Within AM05, SnGe2SiO8 (space group P3m1) is found to have a mean electron effective mass of 0.39 m_e.
Within PW91, B<sub>2</sub>CS (space group No. 160) (at 4.5 gigapascals) is found to have a mean electron effective mass of 0.36 m_e.
LuTaO<sub>4</sub> (space group No. 115) was studied in rSCAN (remark: doubtful), where its mean electron effective mass equals 0.73 m_e.
YSc<sub>6</sub>InN<sub>8</sub> (space group No. 25) (-0.75% equibiaxial strain in (001)) was studied in PBE (remark: doubtful: the gap is so narrow that the bands may be inverted), where its mean electron effective mass equals 0.27 m_e.
In experiments on unstrained TiO2 (anatase, I41/amd), the electron mass is 1 m_e (single crystal). TiO<sub>2</sub> (space group No. 152) (+0.5% axial strain in the [11-20] direction) was studied in r²SCAN, where its mean electron effective mass equals 1.21 m_e.
InTaO<sub>4</sub> (space group No. 65) (fixed InVO<sub>4</sub> cell) was studied in PBE, where its mean electron effective mass equals 0.71 m_e.
Within PW91, BaSnNCl (space group No. 160) is found to have a mean electron effective mass of 0.36 m_e.
vacancy-ordered double perovskite Rb2SnBr6 (space group Fm-3m) was studied in PBEsol, where its mean electron effective mass equals 0.38 m_e.
Within PBE, NaCuO (space group No. 123) is found to have a mean electron effective mass of 0.54 m_e.
Within LDA, Li<sub>2</sub>CdSiSe<sub>4</sub> (space group No. 82) ((001) in-plane biaxial strain of +2.4%, no out-of-plane cell relaxation) is found to have a mean electron effective mass of 0.23 m_e.
TiCuKN2 (space group No. 115) (+0.5% isotropic strain within the (001) plane) was studied in PBEsol, where its mean electron effective mass equals 0.45 m_e.
Within PBEsol, CsCuZrN<sub>2</sub> (space group No. 115) is found to have a mean electron effective mass of 0.31 m_e.